Calculated properties

amorphous In–Ge–Zn–O (26.9 at.% In, 7.5 at.% Ge, 5.1 at.% Zn and 60.5 at.% O) / r2SCAN+rVV10 (remark: a learned potential made the glass) / mass per unit volume: 6.336 g cm⁻³ / Young's modulus E: 100.287 GPa / mean cation coordination number: 5.263 / average bond length d_avg: 2.081 Å / ΔE_form: -1.760 eV/atom
amorphous Al–P–O (29.2 at.% Al, 7.7 at.% P and 63.1 at.% O) / r2SCAN+rVV10 (remark: a learned potential made the glass) / mass per unit volume: 2.848 g cm⁻³ / Young's modulus E: 109.177 GPa / mean cation coordination number: 4.368 / average bond length d_avg: 1.747 Å / ΔE_form: -3.018 eV/atom
amorphous Y–Ta–Ti–O (13.1 at.% Y, 12.1 at.% Ta, 8.4 at.% Ti and 66.5 at.% O) / r2SCAN+rVV10 (remark: a learned potential made the glass) / volumetric mass density: 6.21 g cm⁻³
amorphous Ti62Mg38 oxide / r2SCAN+rVV10 (remark: a learned potential made the glass) / volumetric mass density: 3.71 g cm⁻³
amorphous GeSbTeSe (atomic ratio Ge:Sb:Te:Se = 36:16:31:17) / r2SCAN+rVV10 (remark: a learned potential made the glass) / volumetric mass density: 5.41 g cm⁻³
amorphous Na34Si34Al32 oxide / r2SCAN+rVV10 (remark: a learned potential made the glass) / volumetric mass density: 2.48 g cm⁻³
amorphous CoFeGaB (atomic ratio Co:Fe:Ga:B = 49:17:6:28) / DFT (r2SCAN) (remark: a learned potential made the glass) / mass per unit volume: 7.843 g cm⁻³ / mean coordination number ⟨r⟩: 11.91 / average bond length d_avg: 2.390 Å / ΔE_form: -0.029 eV/atom
amorphous AsSbTeSe (atomic ratio As:Sb:Te:Se = 17:24:8:51) / r2SCAN+rVV10 (remark: a learned potential made the glass) / mass per unit volume: 5.026 g cm⁻³ / Young's modulus E: 17.849 GPa / mean coordination number ⟨r⟩: 2.517 / average bond length d_avg: 2.594 Å / ΔE_form: -0.102 eV/atom
amorphous Mg–Si–O–N (28.4 at.% Mg, 16 at.% Si, 46.2 at.% O and 9.5 at.% N) / a learned potential / density (d): 2.827 g cm⁻³ / total atom concentration: 84.689 atoms/nm³ / mean cation coordination number: 4.533
amorphous GeAsTeSe (atomic ratio Ge:As:Te:Se = 14:15:20:51) / r2SCAN+rVV10 (remark: a learned potential made the glass) / mass per unit volume: 4.630 g cm⁻³ / Young's modulus E: 15.272 GPa / mean coordination number ⟨r⟩: 2.460 / average bond length d_avg: 2.472 Å / ΔE_form: -0.071 eV/atom
amorphous Al–Si–O–N (36.1 at.% Al, 7.9 at.% Si, 28 at.% O and 28 at.% N) / r2SCAN+rVV10 (remark: a learned potential made the glass) / volumetric mass density: 3.11 g cm⁻³
amorphous Al–La–Si–O (24.4 at.% Al, 11.4 at.% La, 3.5 at.% Si and 60.7 at.% O) / r2SCAN+rVV10 (remark: a learned potential made the glass) / mass per unit volume: 4.192 g cm⁻³ / Young's modulus E: 101.726 GPa / mean cation coordination number: 5.076 / average bond length d_avg: 2.071 Å / ΔE_form: -3.383 eV/atom
amorphous GeTeSeS (atomic ratio Ge:Te:Se:S = 27:31:20:22) / r2SCAN+rVV10 (remark: a learned potential made the glass) / mass per unit volume: 4.340 g cm⁻³ / Young's modulus E: 17.994 GPa / mean coordination number ⟨r⟩: 2.567 / average bond length d_avg: 2.444 Å / ΔE_form: -0.124 eV/atom
amorphous Fe83P10C7 / DFT (r2SCAN) (remark: a learned potential made the glass; some cells are partly ordered) / volumetric mass density: 7.26 g cm⁻³
amorphous GeSbTeSe (atomic ratio Ge:Sb:Te:Se = 47:9:15:29) / r2SCAN+rVV10 (remark: a learned potential made the glass) / volumetric mass density: 5.19 g cm⁻³
amorphous Si–Al–Y–O–N (21.6 at.% Si, 9.7 at.% Al, 7.3 at.% Y, 46.6 at.% O and 14.7 at.% N) / a learned potential / density (d): 3.214 g cm⁻³ / total atom concentration: 78.259 atoms/nm³ / mean cation coordination number: 4.548